Calculated properties

Calculations on a Zn atom (neighbours O at 1.93, 1.97 and 2.05 Å; H at 1.63 Å; nearest metal Ga at 2.71 Å; 1.63 Å from the defect) at interstitial H (charge -1; as H on metal; nearest metals Zn at 1.6 Å, Ga at 1.9 Å, Ga at 2.9 Å, Ga at 2.9 Å and Ga at 3.0 Å) in amorphous Ga-Zn oxide (Ga:Zn = 2:1) with LAK on r²SCAN geometries (remark: such values missed their lab check; a learned potential made the glass; usually not the lowest form at this charge) yield a ⁶⁷Zn quadrupolar coupling constant C_Q of 25.9 MHz and a quadrupolar asymmetry parameter ηQ of 0.81. With HSE06-D3(BJ), we obtain for the band of the bend of OH bonded to Si (mixed with the Si-O stretch of OH bonded to Si; motion of the slab's own bonds; the lower in wavenumber of 2 such; one mode per cell) at the reacting site before the step O-SiMe3* + SiCl4 → O-SiCl3* + SiMe3Cl (earlier: SiMe3(NMe2) binds at O-H and loses NMe2 as HNMe2) on α-cristobalite SiO2(101) with a single-silanol density of 4.9 nm⁻² (cell area 1.6 nm²) (remark: such values missed their lab check in r2SCAN+rVV10) a harmonic vibrational frequency of 889 cm-1. With RPBE, we obtain for Ta migration along the Σ9 (221)[1-10] symmetrical tilt grain boundary in fcc Rh (remark: the same calculation in r2SCAN missed its lab check) an Ea along [1-10], with any defect formation energy included of 2.45 eV, an Ea along [11-4], with any defect formation energy included of 2.48 eV, a change in diffusion activation energy from bulk to boundary (direction of lowest activation energy) of -1.00 eV and a ΔQ + E_seg for the direction of lowest activation energy, with ΔQ = Qgb − Q_bulk of -1.19 eV. Calculations on a free-standing (211) film of 5 cation layers cut from antipolar orthorhombic (Pbca) Hf0.5Zr0.5O2 (indexed on a 10.0 × 5.2 × 5.1 Å cell, Hf and Zr in alternate planes, at -3% biaxial strain, bare) with r²SCAN+rVV10 (remark: not checked against measurements) yield a mean cation–anion bond length in cation layer 1 (numbered from the higher-vacuum-level side) of 2.098 Å, a mean cation–anion bond length in cation layer 2 (numbered from the higher-vacuum-level side) of 2.116 Å, a mean cation–anion bond length in cation layer 3 (numbered from the higher-vacuum-level side) of 2.117 Å, a mean cation–anion bond length in cation layer 4 (numbered from the higher-vacuum-level side) of 2.125 Å and a mean cation–anion bond length in cation layer 5 (numbered from the higher-vacuum-level side) of 2.099 Å. Calculations on a C atom (bonded to 3 H and C) of intact adsorbed BuPO3H2 on Al2O3 (amorphous, 7.2 surface OH per nm²) (at a coverage of 0.45/nm²) with r²SCAN ΔSCF on r²SCAN+rVV10 geometries (remark: its lab check passed, but had no case like this; one small patch, and a learned potential made the glass; the surface is metastable, as it has a lower form) yield a binding energy Eb of the carbon 1s level with respect to the vacuum level of the surface without adsorbates (calibrated to one measured line) of 289.85 eV. With DD-r²SCAN, we obtain for a defect pair of a Be atom occupying a Ga lattice site and a Zn atom occupying a Ga lattice site (Be_Ga–Zn_Ga) in hexagonal GaN (net spin moment: 1 μB for charge +1, 0 μB for charge 0) (remark: one charge is never the lowest (negative U)) a (0/+) CTL above the VBM of 0.83 eV and a (0/+) CTL below the CBM of 2.86 eV. Calculations on CH3CCH3 on the Al/Cu-terminated (101) facet of the θ phase of CuAl2 with RPBE//rev-vdW-DF2 (remark: the same calculation in rev-vdW-DF2 missed its lab check) yield an E_form using CH4 gas and H2 gas as references of 3.34 eV. Calculations on a Zn atom (bonded to 5 O at 2.04 to 2.35 Å) in amorphous In-Zn oxide (In:Zn = 1:5) (defect-free, quenched sample 6) with DFT-r2SCAN (remark: such values missed their lab check; a learned potential made the glass) yield a ⁶⁷Zn quadrupolar coupling constant C_Q of 5.5 MHz and a quadrupolar asymmetry parameter ηQ of 0.34. Calculations on a defect pair of a C atom occupying a Si lattice site and a Ti atom occupying a Si lattice site (C_Si–Ti_Si) in β-Si3N4 (charge +1, spin 1/2, about C1 symmetry, nucleus: N with 2 Si at 1.72 Å and 1 Ti at 1.88 Å, 2.77 Å from the atom with the most spin) with PBEsol on HSE06 geometries yield a ¹⁴N isotropic hyperfine coupling constant of 5.66 MHz, a dipolar hyperfine coupling T of ¹⁴N (A∥ = A_iso + 2T) of 5.35 MHz, a CQ(¹⁴N) of 0.68 MHz and a Voronoi atomic spin population ρ of 0.103 electrons. Calculations on the reaction OH* + EtOH → OEt* + H2O (surface group's replacement) on hydroxylated wz-ZnO(0001) with 5.6 bridging OH per nm² (1.08 nm² surface cell) with r²SCAN+rVV10 (remark: not checked against measurements; a barrierless path may exist; a higher saddle may lie on the way; a lower path may exist; the polar slab has an unscreened field; the product isn't quite the equation's; the saddle covers only a later part of the step; the saddle covers only part of the step) yield a reverse reaction barrier relative to the adsorbed product state of 0.02 eV. With DFT-HSE06, we obtain for V_Ga near the interface of SiO2 on the polar faces of GaN (GaN side of interface 1, the Ga-face (0001) of GaN facing SiO2, 0.6 Å in, 3 N and 1 O neighbours) (remark: one site in one model; a nearby site is lower; a lower state of another sort isn't counted; includes a wider rearrangement of the stack; the carrier is trapped on other atoms nearby; this method missed its lab check) an effective Hubbard correlation energy U of the defect at charge 0 of -0.09 eV and an effective Hubbard correlation energy U of the defect at charge -1 of -0.91 eV. With DFT-r2SCAN, we obtain for an O atom (bonded to 3 In at 2.06 to 2.14 Å) in amorphous In-Ga-O with In:Ga = 3:1 (non-defective cell, melt-quench realization 7) (remark: such values missed their lab check; a learned potential made the glass) a ¹⁷O quadrupole coupling constant (C_Q) of 4.43 MHz and a quadrupolar asymmetry parameter ηQ of 0.30. With ωB97X-D3(BJ), we obtain for gas-phase abstraction from Al(C2H5)3 by atomic hydrogen to form Al(CH3CH)(C2H5)2 and H2 a length of the reacting C–H bond in the first reactant of 1.11 Å, a Mayer bond order (MBO) of the reactive C–H bond in the first reactant of 0.90, a q(Al) (Hirshfeld, reactant 1) of 0.57 e and a Hirshfeld charge of the reaction-site C atom in the first reactant of -0.26 e. Calculations on a defect pair of a Ge atom occupying a Si lattice site and a missing C atom (Ge_Si–V_C) in 4H-SiC (space group P63mc, hexagonal) (4H phase, charge state 0, on the C site coordinated by 4 Si at 1.89 Å and the Si site coordinated by 4 C at 1.89 to 1.90 Å) with DFT-r2SCAN (remark: such values missed their lab check) yield an initial-state ΔEB(C 1s) w.r.t. perfect crystal (avg. of 2 atoms at r = 2.5 Å from defect center, lower-valued of 2 site types at this r) of -0.03 eV, an initial-state ΔEB(C 1s) w.r.t. perfect crystal (one atom at r = 2.5 Å from defect center, higher-valued of 2 site types at this r) of 0.45 eV, a mean initial-state C 1s binding energy shift of 2 atoms at 3.1 Å from the defect centre, relative to the pristine crystal of 0.44 eV, an initial-state shift in C 1s core-electron binding energy (ΔCEBE) from its perfect-crystal value, for a single atom 3.6 Å from the defect center of 0.49 eV and a mean initial-state C 1s binding energy shift of 2 atoms at 3.9 Å from the defect centre, relative to the pristine crystal of -0.04 eV. With r²SCAN on HSE06 geometries, we obtain for a defect pair of a Be atom occupying a B lattice site and a missing B atom (Be_B–V_B) in h-BN (space group P63/mmc, hexagonal) (at the measured lattice, charge -1, spin 1/2, about C1 symmetry, nucleus: N with 2 B at 1.39 to 1.41 Å, with the most spin) a CQ(¹⁴N) of 4.43 MHz and a Voronoi atomic spin population ρ of 0.806 electrons. With ωB97M-V/C-PCM//B3LYP-D4, we obtain for Si-C scission of Si(OH)3-C2H5 by HF2⁻ in water, modelling a low-k film before or after plasma exposure (with 3 extra explicit water molecules and 1 M etchant, via an associative route) (remark: this method missed its lab check) a Gibbs free energy of the reactant complex relative to the separated reactants at 25 °C of 6.8 kJ/mol, a G_rel of the 1st TS (forming Si–F bond, 25 °C, zero at separated reactants) of 64.7 kJ/mol, a ΔGIM relative to the sum of the isolated reactants (adduct intermediate, T = 25 °C) of 48.7 kJ/mol, a relative free energy of TS2 at 25 °C (Si-C cleavage and H transfer, separated reactants taken as zero) of 165.5 kJ/mol and a Gibbs free energy of the product complex relative to the separated reactants at 25 °C of -94.2 kJ/mol. With DFT-PBEsol, we obtain for rutile TiO2 with 2 La for Ti and 1 W for Ti in 16 formula units (lowest arrangement found, stress-free, space group P1, the ideal rutile cell's axes a ≤ b) (remark: the same calculation in PBEsol on the r2SCAN+rVV10 structure missed its lab check; the rutile cell is partly reconstructed; the rutile cell can't hold a distortion that may lower it) an electronic dielectric constant along a of 6.05, an ε∞ along b of 6.04 and an ε∞ (E ∥ c) of 6.68. With PBE0-D3(BJ)//ωB97X-D3(BJ), we obtain for the product complex for the gas-phase ligand-exchange reaction Al(C2H5)(CH3)2 + Zn(C2H5)2 → Al(C2H5)2(CH3) + Zn(C2H5)(CH3) (in the singlet electronic state) (remark: not checked against measurements) a ΔH_298 with respect to the isolated reactants of -54.9 kJ/mol. With rev-vdW-DF2, we obtain for Br loss from MoO2Br2* to give MoO2Br* and Br* on the Si-terminated (112) facet of tetragonal-phase MoSi2 already covered by 6.5 Br adatoms per nm² (surface cell area 1.24 nm²) (remark: this method missed its lab check on clean surfaces' barriers; the layer has a lower arrangement that the search missed; the surface itself rearranges; no saddle, and the path may rise further) an Ea,app along the proposed path (gas-phase reactant as reference) of -1.11 eV. Calculations on the elementary step SiH3Cl* → SiH3* + Cl* on NiSi(111) (Ni/Si termination, CO precoverage 8.6 nm⁻²) (surface cell area 1.16 nm²) with RPBE//rev-vdW-DF2 (remark: the barrier may be too high, as the path starts above the reactants' lowest state; the surface itself rearranges; the layer rearranges into a higher form than its reference, and a lower one may exist) yield a transition-state energy relative to the gas-phase reactant of 2.75 eV. Calculations on an In atom (with a share of the trapped electrons; neighbours O at 2.11, 2.18 and 2.20 Å; nearest metal Zn at 2.90 Å; 1.57 Å from the defect) at an O vacancy (charge 0; the missing O was bonded to 2 In and 2 Zn; nearest metals In at 1.6 Å, Zn at 1.9 Å, In at 2.2 Å, Zn at 2.7 Å and In at 3.8 Å) in amorphous In-Zn-O with In:Zn = 5:1 with DFT-r2SCAN (remark: not checked against measurements; a learned potential made the glass; it may ionize in a larger cell; with the core hole its sign may differ) yield an In 1s XPS binding energy shift (initial-state approximation) referenced to the mean of all In sites in the defect-free film of 0.57 eV and an initial-state chemical shift of the In 1s XPS binding energy from the same atom's defect-free value of 0.67 eV. With optB86b-vdW on r²SCAN geometries, we obtain for Fe diffusion by exchange with a vacancy in MoN (space group Pnma, orthorhombic) (Mo-site substitution plus Mo vacancy, b < c < a cell convention) (remark: the same calculation in r2SCAN missed its lab check; the perfect host can distort, which makes this less sure) a Q at fixed vacancy concentration of 2.34 eV. With DFT-HSE06, we obtain for a defect pair of a Sr atom occupying a Hf lattice site and a Ta atom occupying a Hf lattice site (Sr_Hf–Ta_Hf) in monoclinic HfO2 (space group P21/c, monoclinic) (charge -2, spin 1/2, about C1 symmetry, nucleus: O with 1 Ta at 2.04 Å and 2 Hf at 2.06 to 2.12 Å, 2.04 Å from the atom with the most spin) (remark: the sign means little, as η is near 1) an e²qQ/h for ¹⁷O of 1.81 MHz and an electric field gradient asymmetry parameter of 1. With DFT (LDA), we obtain for polar Pca2₁ Hf0.5Zr0.5O2 with cation-site fractions of 6.25% Ge and 6.25% Ti (at zero stress, one Hf14Zr14Ge2Ti2O64 SQS realization, spatially uniform switching, roles of polar and spacer layers exchanged) (remark: not checked against measurements) a reaction energy of polarization switching, E_final − E_initial, without dopant rearrangement of 0.9 meV per formula unit and a half the switched polarization along c of 46.9 μC cm⁻². Calculations on the surface reaction Ta(NH2)I3(a) → Ta(NH)I3(a) + H(a) on the N termination of ε-TaN(10-11) with RPBE//rev-vdW-DF2 (remark: this method puts whole depositions too far uphill; a pose with a barely broken bond is lower) yield an energy of reaction with all species adsorbed separately of -0.39 eV. Calculations on a Cl atom (in CH3AlCl; bonded to Al, and to Ti of the surface) of the adsorbed product of the step AlMe2Cl → AlMeCl* + Me* on TiN(100) (clean surface) (at a coverage of 0.86/nm²) with RPBE ΔSCF on r²SCAN+rVV10 geometries (remark: its lab check passed, but had no case like this; the program warned about the relaxation's electronic state; the product may have lower forms) yield a Cl 2p3/2 binding energy (referenced to the Fermi level, calibrated to one measured line) of 199.56 eV. With HSE06 on r²SCAN geometries, we obtain for a Zn atom (bonded to 4 O; 2.46 Å from the defect) at an O vacancy (charge 0; the missing O was bonded to 1 In and 3 Zn; nearest metals Zn at 1.5 Å, Zn at 1.5 Å, In at 2.1 Å, Zn at 2.5 Å and Zn at 3.0 Å) in amorphous In-Zn-O with In:Zn = 1:3 (remark: such values missed their lab check; a learned potential made the glass; it may ionize in a larger cell; the sign means little, as η is near 1) a ⁶⁷Zn quadrupolar coupling constant C_Q of -24.6 MHz. With LAK ΔSCF on r²SCAN geometries, we obtain for an O atom (neighbours Ga at 1.94 Å (which has 4 O), Ga at 2.00 Å (4 O), In at 2.16 Å (6 O), In at 2.52 Å (6 O); 1.98 Å from the defect) at an O vacancy (charge 0; the missing O was bonded to 1 In and 2 Ga; nearest metals In at 1.6 Å, Ga at 1.8 Å, Ga at 2.1 Å, In at 2.9 Å and In at 3.6 Å) in amorphous indium gallium zinc oxide with an atomic ratio of In:Ga:Zn = 2:3:1 (remark: not checked against measurements; a learned potential made the glass) an O 1s binding energy relative to the average for oxygen in the defect-free film of 0.11 eV. Calculations on the reactant complex of the gas-phase reaction Hf(CH3)2Cp2 + Si(OH)(OSiH3)3 → Hf(CH3)2Cp(OH) + Si(OSiH3)3(cyclo[CHCHCHCHCH]) (singlet; second reactant: a molecular model of a lone silanol; surface modeled: silica) with r²SCAN-D4//ωB97X-D3(BJ) (remark: not checked against measurements) yield a ΔH_298 with respect to the isolated reactants of -29.3 kJ/mol. With LAK on r²SCAN geometries, we obtain for Zn2SnO4 (P4122) doped to 3.1×10²¹ cm⁻³ with Mo on the Zn sublattice (12.5% of sites) (charge-neutral periodic doping, site bonded to 6 oxygen atoms, cell fixed to the undoped r2SCAN lattice, no spin-orbit interaction) (remark: not checked against measurements; the valence band edge is ill-defined) a doping-induced shift of the lowest level of the split valence band edge (majority spin) of -0.200 eV, a spectral weight of the lowest majority-spin VBM-derived level of 23 %, a ΔE_VBM (doped − undoped, 2nd-lowest sublevel, maj. spin) of -0.148 eV, a majority-spin spectral weight of the second-lowest level of the split valence band edge of 23 %, a shift on doping of the third level from the bottom of the split valence band edge, spin majority of 0.032 eV and a spectral weight of the third-lowest level into which the valence band edge splits, majority spin of 25 %. Calculations on the P63mc phase of AlN incorporating 1.3×10²¹ Ga atoms per cm³ in place of 2.78% of its Al atoms (neutral dopants in a periodic supercell, undoped r2SCAN lattice parameters, without SOC) with TASK on r²SCAN geometries (remark: the same calculation in HSE06 missed its lab check) yield a calculated doping-induced change in the separation of the host-like conduction and valence band edges of -0.106 eV. Calculations on interstitial Mn in C (space group Fd-3m) (charge +1) with r²SCAN + T-matrix (remark: not checked against measurements; rough, as a distortion around the defect is nearly unstable) yield a first (lowest) phonon-scattering resonance frequency, from phase shifts, whether sharp or broad of 5.8 THz.